Within r2SCAN-D4/SMD//B3LYP-D4, the aqueous cleavage of the Si-N bond of Si(NHSiH3)2(NH2)-NHSiH3 (a cluster model of silicon nitride) by H3PO4 with H3O⁺ (3 further explicit waters, etchant at 1 mol/L, its parts already together, associative path) (remark: this method missed its lab check) is found to have a Gibbs energy of the product complex relative to the separated reactants (25 °C) of -78.8 kJ/mol.
Within ωB97M-V/C-PCM//B3LYP-D4, the reaction in which HF2⁻ cleaves the Ta–N bond of TaO(OH)2-NHTaO(OH)2, a model fragment of an oxidised tantalum nitride surface, in an aqueous medium (3 further explicit waters, etchant at 1 mol/L, a path on which the metal first binds the new group) (remark: this method missed its lab check; includes the metal's uptake of water; the metal may hold too few waters; forms with a further bridge, which can be much lower, were left out) is found to have a Gibbs energy of the product complex relative to the separated reactants (25 °C) of -298.9 kJ/mol.
Within ωB97M-V/C-PCM//B3LYP-D4, the aqueous oxidation of the Si-Si bond of SiF3-SiH2F (a cluster model of silicon) by HO2⁻ (3 further explicit waters, etchant at 1 mol/L, multistep oxidation) (remark: this method missed its lab check) is found to have a Gibbs energy of the product complex relative to the separated reactants (25 °C) of -663.3 kJ/mol.
the aqueous cleavage of the Si-N bond of SiF3-NHSi(NH2)3 (a cluster model of silicon nitride) by water (3 further explicit waters, in pure water, associative path) was studied in PBE0-D3(BJ)/SMD//B3LYP-D4 (remark: this method missed its lab check), where its Gibbs energy of the product complex relative to the separated reactants (25 °C) equals -53.4 kJ/mol.